Task: estimate the DFT-PBEsol result for Cs2Pb2I3ClBr2 [Fmmm] (remark: doubtful: the cell and its end members may not have kept one structure).
Answer: excess enthalpy over a mechanical mixture of P4/mmm CsPbCl2Br and P4/mmm CsPbI2Br 5.782 meV per atom